Calculated properties

Compound & Space group & System & Theory & Result \\
\hline
(001)-oriented VNi$_4$Mg$_{13}$O$_{18}$ surface & P4/nmm, #129 & - & the study of adsorption in HSE06+D4 (starting from r2SCAN's structures) & HSE06-D4 adsorption energy of CO -1.23 eV; HSE06-D4 adsorption energy of H$_2$O -0.67 eV; ΔE$_{ad}$(CO) − ΔE$_{ad}$(H$_2$O) from D4-corrected HSE06 -0.56 eV \\
(100)-oriented ZnCu$_2$SiSe$_2$S$_2$ surface & P$\bar{4}$c2, #116 & slab: large & the study of adsorption in HSE06+D4 (starting from r2SCAN's structures) & HSE06-D4 adsorption energy of CO -0.94 eV \\
(110)-oriented chalcopyrite zinc silicon phosphide surface & I$\bar{4}$2d, #122 & - & the study of adsorption in HSE06+D4 (starting from r2SCAN's structures) & HSE06-D4 adsorption energy of CO -0.46 eV \\
(100)-oriented V$_2$Ni$_2$CuLiO$_8$ surface & C2/m, #12 & slab: large & the study of adsorption in HSE06+D4 (starting from r2SCAN+rVV10's structures) & HSE06-D4 adsorption energy of CO -0.73 eV \\
Sb4Se3S3 & Pmc21 & (010) surface & the study of adsorption in HSE06+D4 (starting from r2SCAN+rVV10's structures) & HSE06-D4 adsorption energy of CO -0.14 eV \\
(010)-oriented W$_4$InMg$_2$CuO$_{16}$ surface & P2/c, #13 & - & the study of adsorption in HSE06+D4 (starting from r2SCAN's structures) & HSE06-D4 adsorption energy of CO -0.89 eV \\
Sc2Te3 & P-31c & (11-22) surface & the study of adsorption in HSE06+D4 (starting from r2SCAN's structures) & HSE06-D4 adsorption energy of CO -0.77 eV \\
copper zinc silicon sulfide (Cu$_2$ZnSiS$_4$) & Pmn2$_1$, #31 & (010) surface, slab: large & the study of adsorption in HSE06+D4 (starting from r2SCAN's structures) & HSE06-D4 adsorption energy of CO -0.71 eV \\
(001)-oriented CuBiBr$_4$ surface & P$\bar{1}$, #2 & - & the study of adsorption in HSE06+D4 (starting from r2SCAN's structures) & HSE06-D4 adsorption energy of CO -0.54 eV \\
MgZnSe2 & P-4m2 & (112) surface, slab: large & the study of adsorption in HSE06+D4 (starting from r2SCAN's structures) & HSE06-D4 adsorption energy of CO -0.56 eV \\
(100)-oriented Pu$_2$Ba$_2$CsO$_6$F surface & Cmcm, #63 & slab: large & the study of adsorption in HSE06+D4 (starting from r2SCAN+rVV10's structures) & HSE06-D4 adsorption energy of CO -0.50 eV \\
(100)-oriented wurtzite-derived cadmium germanium nitride surface & - & slab: large & the study of adsorption in HSE06+D4 (starting from r2SCAN's structures) & HSE06-D4 adsorption energy of CO -1.44 eV \\